DFT results

compound  space group  case  theory  remark  highest zone-center phonon frequency [cm-1]
AgSnBi₂Te₄  P2/m, monoclinic  -  PET-MAD-S 1.6 (machine-learned potential)  without LO-TO splitting  109
HgIrLi₂  I4/mmm, tetragonal  -  PET-OMat-S (machine-learned potential)  without LO-TO splitting  408
C10H8N2O2Te  P-1  -  rVV10  without LO-TO splitting  3114
PtTi₄Al₅  P4/m, tetragonal  -  PET-OMat-S (machine-learned potential)  without LO-TO splitting  353
CrFe  Pmma, orthorhombic  -  PBEsol  without LO-TO splitting  288
Pu  Fddd, orthorhombic  +3.6% (010) biaxial strain, out-of-plane dimension fixed  r²SCAN  doubtful; without LO-TO splitting  159
Al2SnO5  Pnnm  -  SevenNet-0+D3(BJ) (machine-learned potential)  without LO-TO splitting  955
Y₃RuPb₃Ge₂  P6̄2m, hexagonal  -  PBEsol  without LO-TO splitting  199